Simulation summary

Task: estimate the ωB97M-V//ωB97X-D3(BJ) result for dissociative electron attachment to gas-phase ClOF yielding ClF⁻ + O (remark: not checked against measurements).
Answer: 0 K thermochemical threshold energy -0.69 eV

Q: What does CCSD(T)//ωB97X-D3(BJ) give for the gas-phase dissociative electron attachment e⁻ + GeMe(CF3) → Ge(CF3)⁻ + CH3 (remark: not checked against measurements)?
A: The 0 K thermochemical threshold energy is 1.04 eV.

Task: estimate the r2SCAN-D4//ωB97X-D3(BJ) result for the gas-phase dissociative ionization e⁻ + Si(NEt2)(OMe)2 → Si(OMe)2 + NEt2⁺ (rearranged) + 2 e⁻ (remark: not checked against measurements).
Answer: 0 K thermochemical threshold energy 7.21 eV

Task: estimate the ωB97M-V//ωB97X-D3(BJ) result for the gas-phase electron–NH2I collision process yielding the NH2⁺ fragment ion, a neutral I atom and 2 free electrons (remark: not checked against measurements).
Answer: 0 K thermochemical threshold energy 12.87 eV